Simulation summary

Compound; Symmetry; Functional; Remark; Result
ZnCdPb₄O₆; Cm, #8; RPBE; doubtful: it includes the strain energy of another functional's geometry; formation energy -0.94 eV atom⁻¹
KBiO₂; R3̄m, #166; MACE-MPA-0 (machine-learned potential); without LO-TO splitting; maximum zone-center phonon frequency (no LO-TO splitting) 360 cm⁻¹